First-principles data

Formula  Case  Functional  Remark  Result
CHOH adsorbed on Ru(0001) precovered with 3.9 O per nm²  1.02 nm² cell  RPBE//rev-vdW-DF2  the same calculation in rev-vdW-DF2 missed its lab check on clean surfaces  formation energy referenced to gas-phase CH₄, H₂O and H₂ 2.01 eV
PH₂ adsorbed on IrAl(110) exposing both Al and Ir atoms  -  optB88-vdW//rev-vdW-DF2  the same calculation in rev-vdW-DF2 missed its lab check  formation energy referenced to gas-phase PH₃ and H₂ -1.84 eV
CCHCHCHCO on the (111) surface of platinum  -  optB88-vdW//rev-vdW-DF2  the same calculation in rev-vdW-DF2 missed its lab check  formation energy referenced to gas-phase CH₄, H₂O and H₂ 5.52 eV
O interstitial in amorphous InGaZnO₄ (cooling rate 3 K/ps)  at a site where it rests at charge 0 as a peroxide ion, with O bonded to Zn at 1.97 Å, Ga at 2.11 Å, In at 2.29 Å, and O bonded to Zn at 2.08 Å, Zn at 2.14 Å, Fermi level at the conduction band minimum, against ½O2  HISS  a learned potential made the glass; not checked against measurements, and a related check on crystals missed; one site in one model; includes a lasting rearrangement of the glass  defect formation energy E^f[X^q] for q = 0 1.18 eV
AlClF/Al₃Ta(110) (Al-terminated)  -  rev-vdW-DF2  this method missed its lab check  energy of formation from Al(s), HCl(g), HF(g) and H₂(g) -3.44 eV
CHCHCHCHC adsorbed on Al/Rh-terminated RhAl(110)  -  r2SCAN+rVV10//rev-vdW-DF2  the same calculation in rev-vdW-DF2 missed its lab check  formation energy referenced to gas-phase CH₄ and H₂ 7.03 eV
ring-C6 adsorbed on Mo(321)  ring-C6: a ring of bare carbon atoms  RPBE//rev-vdW-DF2  the same calculation in rev-vdW-DF2 missed its lab check  formation energy referenced to gas-phase CH₄ and H₂ 10.23 eV
CH3N adsorbed on Ni(111)  -  optB88-vdW//rev-vdW-DF2  the same calculation in rev-vdW-DF2 missed its lab check  formation energy referenced to gas-phase CH₄, NH₃ and H₂ 0.40 eV